{"formula": "O adsorbed on monolayer Al on Cu(111)", "xc": "HSE06 (our DFT code)", "remark": "a layer is far from its own lattice", "adsorption energy of atomic oxygen at 1/4 monolayer coverage [eV]": -3.87, "adsorption energy of oxygen on increasing the coverage from 1/4 to 1/2 ML [eV]": -3.82, "differential adsorption energy of oxygen on going from 1/2 to 1 monolayer [eV]": -3.73, "change in work function at a coverage of 1/4 monolayer [eV]": 0.43}
{"formula": "O* on the Li monolayer of Li/Ag/Mg(0001) with -1.5% applied strain", "xc": "PET-MAD (a learned potential)", "adsorption energy of atomic oxygen at 1/4 monolayer coverage [eV]": -5.40, "adsorption energy of oxygen on increasing the coverage from 1/4 to 1/2 ML [eV]": -3.66, "differential adsorption energy of oxygen on going from 1/2 to 1 monolayer [eV]": -3.39, "O–surface stretching frequency at 1/4 ML [1/cm]": 258}
{"formula": "oxygen on two atomic layers of rhenium supported on the (110) face of vanadium (strain +5.5%)", "xc": "r²SCAN (our DFT code, free layers: 2, layers: 4, spin orbit: False)", "adsorption energy of atomic oxygen at 1/4 monolayer coverage [eV]": -4.02, "adsorption energy of oxygen on increasing the coverage from 1/4 to 1/2 ML [eV]": -3.77}
{"formula": "oxygen on Y(0001)", "xc": "HSE06 (our DFT code, free layers: 2, layers: 4, vacuum ang: 20)", "adsorption energy of atomic oxygen at 1/4 monolayer coverage [eV]": -6.61, "adsorption energy of oxygen on increasing the coverage from 1/4 to 1/2 ML [eV]": -6.51, "differential adsorption energy of oxygen on going from 1/2 to 1 monolayer [eV]": -6.39, "change in work function at a coverage of 1/4 monolayer [eV]": -0.02}
{"formula": "oxygen on a monolayer of Re on Pt(111) at +7.5% strain", "xc": "the mean of r²SCAN and BEEF-vdW", "adsorption energy of atomic oxygen at 1/4 monolayer coverage [eV]": -4.11, "adsorption energy of oxygen on increasing the coverage from 1/4 to 1/2 ML [eV]": -3.81, "differential adsorption energy of oxygen on going from 1/2 to 1 monolayer [eV]": -3.33, "O–surface stretching frequency at 1/4 ML [1/cm]": 431, "energy of interchanging the first and second layers of the O-covered surface [eV/atom]": 0.16}
{"formula": "O/Ni/Cu/Ni(111) at +1% strain", "xc": "the mean of r²SCAN and BEEF-vdW", "adsorption energy of atomic oxygen at 1/4 monolayer coverage [eV]": -2.62, "adsorption energy of oxygen on increasing the coverage from 1/4 to 1/2 ML [eV]": -1.60, "energy of interchanging the first and second layers of the O-covered surface [eV/atom]": 0.40}
{"formula": "O adsorbed on monolayer V on Cu(111)", "xc": "PET-MAD (a learned potential)", "adsorption energy of atomic oxygen at 1/4 monolayer coverage [eV]": -6.11, "adsorption energy of oxygen on increasing the coverage from 1/4 to 1/2 ML [eV]": -5.36, "differential adsorption energy of oxygen on going from 1/2 to 1 monolayer [eV]": -3.99, "O–surface stretching frequency at 1/4 ML [1/cm]": 564}
{"formula": "O/Re(0001) (ε = +1.5%)", "xc": "PET-MAD (a learned potential)", "adsorption energy of atomic oxygen at 1/4 monolayer coverage [eV]": -5.04, "adsorption energy of oxygen on increasing the coverage from 1/4 to 1/2 ML [eV]": -4.84, "differential adsorption energy of oxygen on going from 1/2 to 1 monolayer [eV]": -3.91, "O–surface stretching frequency at 1/4 ML [1/cm]": 532}
{"formula": "oxygen on a monolayer of Co on Ni(111) at +3.6% strain", "xc": "r²SCAN (our DFT code, four layers)", "adsorption energy of atomic oxygen at 1/4 monolayer coverage [eV]": -3.08, "change in work function at a coverage of 1/4 monolayer [eV]": 0.32}
{"formula": "O/Pt/Cu/Pt(111)", "xc": "BEEF-vdW (Quantum ESPRESSO, free layers: 2, k points: 12, layers: 6, spin orbit: False)", "adsorption energy of atomic oxygen at 1/4 monolayer coverage [eV]": -0.78, "adsorption energy of oxygen on increasing the coverage from 1/4 to 1/2 ML [eV]": -0.167, "change in work function at a coverage of 1/4 monolayer [eV]": -0.05, "O–surface stretching frequency at 1/4 ML [1/cm]": 433}
{"formula": "O/Rh(111) (ε = +2%)", "xc": "RPA (VASP)", "adsorption energy of atomic oxygen at 1/4 monolayer coverage [eV]": -1.74}
{"formula": "O/Ni(111) (ε = +2%)", "xc": "r²SCAN (our DFT code)", "adsorption energy of atomic oxygen at 1/4 monolayer coverage [eV]": -2.50, "adsorption energy of oxygen on increasing the coverage from 1/4 to 1/2 ML [eV]": -1.89, "differential adsorption energy of oxygen on going from 1/2 to 1 monolayer [eV]": -0.307, "O–surface stretching frequency at 1/4 ML [1/cm]": 484}